| formula | space group | functional | result |
|---|---|---|---|
| Rb2Pt(IO3)6 | R-3 | r²SCAN | elastic constant C11 62.3 GPa; elastic constant C12 20.8 GPa; elastic constant C13 10.7 GPa; elastic constant C33 49.4 GPa; elastic constant C44 21.7 GPa; elastic constant C14 -1.9 GPa |
| MnV3O8 (manganese vanadium oxide) | Cm | r²SCAN+U | E_f -2.3 eV atom⁻¹ |
| C22H26Cd2N8O18 | P-1 | r²SCAN+rVV10 | n-type DOS effective mass 7.8 m_0; N_C (300 K) 5.5e+20 cm^-3; energy of the next conduction band above the lowest one 0.30 eV; m_h 20 m_0; valence-band density-of-states effective mass 11 m_0; N_V (300 K) 9.2e+20 cm^-3 |
| Ca3AuAl3Sn2 | P-62m | r²SCAN | reflectance trough wavelength 670 nm; reflectance at the dip 56 % |